{"compound": "monoclinic HfO2", "system": "Co_i center, net spin 1 μB at charge +2 and 2 μB at charge +1", "method": "HSE06 + one-dimensional multiphonon theory", "remark": "a lower electronic state was found; other routes probably dominate; such values missed their lab check badly, and real capture can be far faster", "electron trapping cross-section at 300 K, direct multiphonon mechanism, trap charge +2 before capture [cm²]": 7.9e-22, "electron trapping cross-section at 150 K, direct multiphonon mechanism, trap charge +2 before capture [cm²]": 4.7e-22, "electron trapping cross-section at 450 K, direct multiphonon mechanism, trap charge +2 before capture [cm²]": 2e-21, "direct multiphonon electron capture coefficient at 300 K for the defect in charge state +2 [cm³/s]": 7.4e-15, "thermal activation energy of σ_n near 300 K, electron capture at q = +2 [eV]": 0.05}
{"compound": "C2H2_ads → CHC_ads + H_ads on silicon-terminated TaSi2(10-12)", "method": "harmonic transition-state theory on rev-vdW-DF2", "remark": "this method missed its lab check on barriers", "log10 of the forward rate coefficient in s⁻¹ at 200 °C": 5.2, "log10 of the forward rate coefficient in s⁻¹ at 300 °C": 6.6, "log10 of the forward rate coefficient in s⁻¹ at 400 °C": 7.6, "log10 of the reverse reaction rate per site in s⁻¹ at unit coverages and 300 °C": 5.0, "log10 of the reaction probability per incident gas molecule at 300 °C": 0.0}
{"compound": "O2CH⁻ formation via the gas-phase ion-pair process Mn(O2CH) + e → O2CH⁻ + Mn⁺ + e", "method": "B2GP-PLYP-D3(BJ)//ωB97X-D3(BJ)", "remark": "not checked against measurements", "thermochemical threshold E_th(0 K) [eV]": 7.62}
{"compound": "adsorbed PH3 on Cu(111)", "method": "detailed balance with unit sticking on r2SCAN+rVV10//rev-vdW-DF2", "remark": "the same calculation in rev-vdW-DF2 missed its lab check on binding energies", "log10(k_des/s⁻¹) at 200 °C": 5.2, "log10(k_des/s⁻¹) at 300 °C": 6.8, "log10(k_des/s⁻¹) at 400 °C": 7.9}
{"compound": "SiCl4 adsorbed on fluorinated rutile SnO2(110) with 4.7 terminal and 4.7 bridging F per nm²", "system": "coverage 0.78 per nm², intact", "method": "r2SCAN+rVV10", "remark": "at best metastable, as a reacted form is lower in r2SCAN+rVV10", "closest nonbonded contact between adsorbate Cl and surface F [Å]": 3.03, "maximum change in Si–Cl bond length upon adsorption [Å]": 0.006}
{"compound": "H_i near the Al2O3/Al0.25Ga0.75N(0001) interface", "system": "3.8 Å into the amorphous Al2O3 from interface 1, the Ga face, (0001), of Al0.25Ga0.75N against Al2O3, bonded to 1 O at charge +1, bonded to 2 Al at charge -1, Fermi level at the VBM of Al0.25Ga0.75N, against H2 molecules", "method": "HISS", "remark": "one site in one model; its depth differs with its charge; not checked against measurements", "E^f (q = +1) [eV]": -2.84}
{"compound": "amorphous InGaZnO_x (In/Ga/Zn molar ratio 3/1/1)", "system": "In atom (bonded to 5 O; 3.17 Å from the defect) at an O vacancy holding one H (charge +1; as H on metal; the missing O was bonded to 3 In and 1 Ga; nearest metals Ga at 1.7 Å, In at 2.3 Å, In at 2.6 Å, In at 2.7 Å and In at 3.3 Å)", "method": "r²SCAN", "remark": "not checked against measurements; a learned potential made the glass; without the cell's charged background, about 0.2 eV higher per unit of positive charge; with the core hole its sign may differ", "initial-state In 1s core-level shift (CLS) from the mean In binding energy in the defect-free film [eV]": 0.13, "initial-state In 1s core-level shift (CLS) from the same atom's binding energy in the pristine structure [eV]": -0.02}
{"compound": "W in place of one Si atom in the top plane of the Si-terminated Mo3Si(110) surface", "method": "rev-vdW-DF2", "remark": "this method missed its lab check on pure metals", "energy to replace one silicon atom with tungsten using the elemental solids as reservoirs [eV]": 3.05, "ΔE_seg (this site minus the equivalent site at 3.2 Å depth) [eV]": 0.99}
{"compound": "Si2 adsorbate on CoSi2(111), Si-terminated", "method": "optB88-vdW//rev-vdW-DF2", "remark": "the same calculation in rev-vdW-DF2 missed its lab check", "ΔE_form (ref. SiH4(g) and H2(g)) [eV]": 0.19}
{"compound": "gas-phase reaction Al(CH3O)(CH3)2 → Al(CH3)2 + CH3O", "method": "ωB97M-V//PBE0-D3(BJ)", "remark": "not checked against measurements", "enthalpy of reaction at 298 K [kJ mol⁻¹]": 489.6}
{"compound": "amorphous In-Ga oxide (In:Ga = 1:1)", "system": "O vacancy (charge +1; the missing O was bonded to 3 Ga; nearest metals Ga at 1.9 Å, Ga at 2.2 Å, Ga at 2.2 Å, Ga at 3.3 Å and In at 3.3 Å)", "method": "HSE", "remark": "not checked against measurements; a learned potential made the glass; it may ionize in a larger cell", "energy of charge state q minus the mean energy of states q−1 and q+1 (q is never stable when positive) [eV]": 0.73}
{"compound": "the aqueous cleavage of the Ge-Ge bond of GeH2(OH)-GeH3 (a cluster model of germanium) by HF", "system": "3 further explicit waters, etchant at 1 mol/L, associative path", "method": "ωB97M-V/SMD//B3LYP-D4", "remark": "this method missed its lab check", "ΔG of the reactant complex vs. separated reactants (25 °C) [kJ mol⁻¹]": 17.7, "G(TS1) − ΣG(isolated reactants) at 25 °C (Ge–F bond formation and 4 H transfers) [kJ mol⁻¹]": 65.6, "G(first intermediate, adduct) − G(separated reactants) at 25 °C [kJ mol⁻¹]": 5.8, "Gibbs energy of the 2nd intermediate with respect to the infinitely separated reactants at 25 °C (bond ruptured, new group attached to the centre) [kJ mol⁻¹]": 140.8, "Gibbs free energy of the product complex relative to the separated reactants at 25 °C [kJ mol⁻¹]": 0.7}
{"compound": "In2O3 in the amorphous state", "system": "In atom (bonded to 6 O at 2.09 to 2.41 Å), defect-free, quenched sample 1", "method": "r2SCAN with semicore states", "remark": "such values missed their lab check, which had only other elements; a learned potential made the glass", "¹¹⁵In NMR quadrupolar coupling parameter C_Q [MHz]": 280}
{"compound": "the aqueous equilibrium [WO2(C6H6O7)(OH)]⁻ ⇌ [WO2(C6H5O7)(OH)]²⁻ + H⁺", "system": "ligand, in any protonation state: citrate", "method": "r2SCAN-D4/SMD//B3LYP-D4 with no outer waters and a literature proton hydration energy", "remark": "the same calculation in ωB97M-V/SMD missed its lab check; the method's mean absolute error on like measurements is 4.0 log units", "dissociation constant (pKa, 25 °C)": -0.5}
{"compound": "NiLaSi", "space_group": "I41md, #109", "system": "r2SCAN structure", "method": "LAK + Boltzmann transport with a constant mean free path", "remark": "the same calculation in r2SCAN missed its lab check; a component's sign depends on the scattering that is assumed", "weak-field ordinary Hall coefficient at 295 K with the magnetic field along the a axis [×10⁻¹⁰ m³/C]": 3.11, "ordinary weak-field Hall coefficient at 295 K with the field along the c axis (negative for electron-like carriers) [×10⁻¹⁰ m³/C]": -0.550, "direction-averaged initial slope dρ_H/dB of the ordinary Hall resistivity at 295 K (negative if electron-like) [×10⁻¹⁰ m³/C]": 1.89}
{"compound": "single Os adatom on one-layer MoS2", "method": "HSE06+D3(BJ)//r2SCAN+rVV10", "remark": "the same calculation in r2SCAN+rVV10 missed its lab check on metal adatoms", "adsorption energy relative to the free atom (negative = bound) [eV]": -2.810}
{"compound": "amorphous TiO2 with 4.1×10¹⁴ OH/cm²", "system": "HfCl4 adsorbed on a full inhibitor layer of bis(dimethylamino)dimethylsilane (bound by SiMe2(NMe2)2 + H* → SiC4H12N* + C2H7N; 2.0 per nm²), less one molecule per cell,, 1.46 nm² cell", "method": "optB88-vdW//r2SCAN+rVV10", "remark": "not checked against measurements; includes a rearrangement of the surface; one patch of a glass that a learned potential made", "molecular adsorption energy, E(surface + molecule) − E(surface) − E(molecule) [eV]": -1.81}
{"compound": "unsupported (110) nanosheet comprising 6 cationic layers of t-ZrO2 (P42/nmc)", "system": "indexed on a 3.6 × 3.6 × 5.2 Å cell, at -1.5% biaxial strain, bare", "method": "r2SCAN+rVV10", "remark": "not checked against measurements; it may have no barrier to the lower form; only metastable", "mean cation–O bond length for 2-coordinate O at the surface [Å]": 2.03, "mean net Bader charge of surface O coordinated to 2 metal atoms [e]": -1.27, "mean cation–O bond length for 4-coordinate O at the surface [Å]": 2.24, "mean net Bader charge of surface O coordinated to 4 metal atoms [e]": -1.34}
{"compound": "perovskite LaLuO3", "system": "stress-free, space group Pnma, pseudocubic axes a ≤ b ≤ c, single domain at 0 K and fixed strain", "method": "GGA-PBEsol", "smallest eigenvalue of the static dielectric tensor": 26.6, "intermediate principal static dielectric constant": 30.1, "maximum static dielectric eigenvalue ε_max": 36.1}
{"compound": "B3-type GaN with cation-site occupancies of 25% Mg and 25% Ti", "system": "stress-free, one quasi-random Ga24Mg12Ti12N48 cell", "method": "r2SCAN+rVV10", "ECN of N": 3.8, "mean interatomic distance from N to its bonded neighbors [Å]": 1.964}
{"compound": "GaAs", "space_group": "F-43m, #216", "system": "γ-line for a rigid shift of 1/6[11-2] on the (111) plane, in the glide set, under 3% compressive strain along the plane's normal, counting the work against that constant stress", "method": "PBEsol on r2SCAN geometries", "remark": "not checked against measurements", "unstable stacking fault energy γ_usf with relaxation only normal to the slip plane [mJ/m²]": 1429, "GSFE at full slip (normal relaxation only) [mJ/m²]": 66.1}
{"compound": "amorphous Ga-Zn oxide (Ga:Zn = 5:1)", "system": "Ga atom (with a share of the trapped electrons; neighbours O at 1.89, 1.91 and 1.95 Å; nearest metal Ga at 2.48 Å; 3.94 Å from the defect) at interstitial H (charge -1; as a hydroxyl; nearest metals Ga at 2.3 Å, Zn at 2.4 Å, Ga at 2.5 Å, Ga at 2.6 Å and Ga at 2.7 Å)", "method": "LAK ΔSCF on r2SCAN geometries", "remark": "not checked against measurements; a learned potential made the glass; metals trap two of the electrons, and in HSE06 such forms are almost never as stable as charge +1; includes a lasting rearrangement of the glass; without the cell's charged background, about 0.2 eV higher per unit of positive charge", "core-electron binding energy shift ΔCEBE of Ga 2p from the Ga mean in the defect-free film [eV]": -0.46}
{"compound": "wurtzite AlN", "system": "C_i center, charge +2, atom: Al with 4 N at 1.87 to 2.18 Å, 1 C at 1.92 Å and 3 Al at 2.63 to 2.64 Å, 1.9 Å from the defect", "method": "r²SCAN", "ground-state Bader charge of Al [e]": 2.42, "Al Bader charge variation ΔQ with respect to the perfect lattice [e]": 0.02}
{"compound": "amorphous InGaZnO_x (In/Ga/Zn molar ratio 3/1/2)", "system": "O atom (bonded to 2 In and 2 Zn; 2.78 Å from the defect) at an O vacancy (charge +2; the missing O was bonded to 1 In, 1 Ga and 2 Zn; nearest metals Zn at 2.0 Å, Zn at 2.3 Å, In at 2.6 Å, Ga at 2.6 Å and In at 3.3 Å)", "method": "HSE06 on r2SCAN geometries", "remark": "such values missed their lab check; a learned potential made the glass", "NQCC C_Q for ¹⁷O [MHz]": -2.35}